Computed values

- Ce-doped monoclinic Hf0.5Zr0.5O2 (P21/c) with 6.25% of cation sites substituted, +2% biaxial strain relative to the polar phase's (001) plane, lowest-energy orientation for this phase, one Hf15Zr15Ce2O64 SQS cell: r2SCAN+rVV10 mean Born effective charge on Ce atoms 5.46 e, mean Born effective charge on Hf atoms 5.22 e, mean Born effective charge on Zr atoms 5.28 e, mean Born effective charge on O atoms -2.63 e
- Ce-doped monoclinic HfO2 (P21/c) with 12.5% of cation sites substituted, 0% biaxial strain relative to the polar phase's (111) plane, lowest-energy orientation for this phase, one Hf28Ce4O64 SQS cell: r2SCAN+rVV10 (remark: the monoclinic phase is strongly distorted) mean Born effective charge on Ce atoms 5.41 e, mean Born effective charge on Hf atoms 5.27 e, mean Born effective charge on O atoms -2.64 e
- polar orthorhombic (Pca21) ZrO2 with Ce on 6.25% of the cation sites, (001) film, -3% biaxial strain, one Zr30Ce2O64 SQS: r2SCAN+rVV10 mean Born effective charge on Ce atoms 5.57 e, mean Born effective charge on Zr atoms 5.41 e, mean Born effective charge on O atoms -2.71 e
- polar orthorhombic (Pca21) HfO2 with Ce on 6.25% of the cation sites, (001) film, +2% biaxial strain, one Hf30Ce2O64 SQS: r2SCAN+rVV10 mean Born effective charge on Ce atoms 5.43 e, mean Born effective charge on Hf atoms 5.23 e, mean Born effective charge on O atoms -2.62 e
- Ce-doped tetragonal HfO2 (P42/nmc) with 12.5% of the cation sites substituted, fully relaxed Hf28Ce4O64 supercell, one special quasi-random structure: r2SCAN+rVV10 (remark: the tetragonal cell is distorted, and is tetragonal only on average) mean Born effective charge on Ce atoms 5.32 e, mean Born effective charge on Hf atoms 5.29 e, mean Born effective charge on O atoms -2.65 e